DFT results

formula & symmetry & system & functional & result & experiment \\
\hline
ordered Mg0.375Cd0.625Sb & P1, triclinic & - & r2SCAN+rVV10 & incompressibility 47 GPa & - \\
monoclinic MnSb2S4 & - & - & r2SCAN+rVV10 & ΔHf -0.5 eV atom⁻¹ & - \\
In6Ga2SeS7 & R3m & - & r2SCAN+rVV10 & calculated Eg 1.3 eV & - \\
ZrCoAs & F-43m, cubic & temperature: 300 & Boltzmann equation in r2SCAN & lattice thermal conductivity (κxx + κyy + κzz)/3 at room temperature in r2SCAN 23.4 W/m-K; minimum over directions of the lattice thermal conductivity κl at room temperature from r2SCAN Boltzmann transport 23.38 W/m-K; κL anisotropy (max/min) at room temperature from the r²SCAN phonon BTE 1.00; average phonon linewidth-to-frequency ratio at room temperature from the Boltzmann transport equation with r2SCAN 0.43 %; coherence fraction κC/(κP + κC) at room temperature from r2SCAN BTE calculations 0.45 % & - \\
PtI2 & Pnnm, orthorhombic & - & r2SCAN & incompressibility 11 GPa & - \\
Co2VO4 & P4_1, tetragonal & temperature: 300 & r2SCAN+U & 4-phonon to total scattering rate ratio τ_4ph⁻¹/τ_tot⁻¹ for heat-carrying modes (phonon BTE, r2SCAN+U, 300 K) 4.3 %; thermal-conductivity-weighted median phonon mean free path Λ50 at room temperature (Boltzmann transport, r2SCAN with Hubbard U) 112.1 nm & - \\
HfIr2 & Fm-3m, cubic & - & r2SCAN & volume per atom 19 Å^3/atom & - \\
CsPbSb & P6_3mc, hexagonal & - & r2SCAN+rVV10 & crystal density 6.02 g/cm³; decomposition energy (negative if stable) 17 meV atom⁻¹; cohesive energy of the solid 2.67 eV atom⁻¹ & - \\
Bi2O3 & I-43m, cubic & - & HSE06 & calculated Eg 0.8 eV & Bi2O3 (P21/c): band gap = 2.8 eV (approximate) \\
2H-MoSe2 & - & carriers: electrons & a model fitted to full electron-phonon transport (PBEsol, on bands fitted to HSE06's, with spin-orbit coupling) & peak directionally averaged thermoelectric power factor for electrons, predicted by a model fit to full matrix elements 35 μW/(cm K²) & - \\
La8Ga7Si9 & P-6m2, hexagonal & - & r2SCAN+rVV10, from the optical spectrum & Drude plasma frequency 3.03 eV & - \\
Cd3MnO4 & I4/mmm, tetragonal & - & r2SCAN+U & crystal density 7.53 g/cm³ & - \\
Hf5Mo3O(113) & P4/mmm, tetragonal & - & PBEsol & electron work function 3.8 eV & - \\
Ba2OSe & Pmmn, orthorhombic & - & r2SCAN+rVV10 & calculated Eg (direct) 2.37 eV & - \\
K2Sr6Cd7Ge39 & R3, rhombohedral & temperature: 300 & r2SCAN+rVV10 & phonon thermal conductivity along the c axis at room temperature from r2SCAN Boltzmann transport calculations 0.45 W/m-K & - \\
K2NaAsSeS3 & Cm & - & r2SCAN & magnetization M 0.0 μB/atom & - \\